Mg_6 cluster on Si(111):H with each top-layer Si atom bonded to one H, lowest form found, unreacted with the surface
functional: DFT-PBEsol
remark: the same calculation in r2SCAN+rVV10 missed its lab check; a larger cell may hold a lower, longer shape; rests on an intact structure that is metastable against reacting with the surface
detachment energy of one atom to an isolated adatom: 0.89 eV
binding energy relative to separate adsorbed clusters of 4 and 2 atoms (positive if bound): 1.15 eV